{"formula": "LiRuO3", "sg": "C2/m", "xc": "PBEsol+DMFT", "calculated band gap [eV]": 0.00}
{"formula": "CsPbBiCl6(11-20)", "sg": "P312", "case": "14.6-Å-thick slab", "xc": "PBEsol+D3(BJ)", "valence band maximum below the vacuum level [eV]": 6.83}
{"formula": "Mg2BN2Br", "case": "thin (010)-oriented layer, ≈10 Å thick, B → Al substitution at the outermost B sites", "xc": "WC", "calculated minimum direct band gap [eV]": 1.848}
{"formula": "CsAgCl2(100)", "sg": "P4/nmm", "case": "12.4-Å-thick slab", "xc": "PET-OMAD-S (machine-learned potential)", "surface formation energy [J/m2]": 0.18}
{"formula": "Zr2Ti3NbN6", "sg": "P3m1", "case": "Hf substituting for Zr (site 1 of 2), 1 in 8", "xc": "DFT (PBEsol)", "electronic density of states near the Fermi level (within about 0.4 eV) [states/eV per atom]": 0.390}
{"formula": "NiSO4 (nickelous sulfate)", "sg": "Cmcm", "case": "neutral O_i center, 48 atoms per supercell", "xc": "PBEsol+DMFT", "remark": "not the ground state", "largest persistent d-electron local moment in the paramagnet [μB]": 1.886, "largest instantaneous d-shell magnetic moment [μB]": 1.916}
{"formula": "TaW3Se6Te2", "sg": "P3m1", "case": "As_Se center (site 6 of 6), 1 in every 18 substituted", "xc": "r2SCAN+rVV10+SOC", "electronic density of states near the Fermi level (within about 0.4 eV) [states/eV per atom]": 0.308}
{"formula": "Pd2Sn4Sb", "sg": "R-3m", "case": "Cu_Pd center, 1 in every 8 substituted", "xc": "DFT (r2SCAN)", "electronic density of states near the Fermi level (within about 0.4 eV) [states/eV per atom]": 0.435}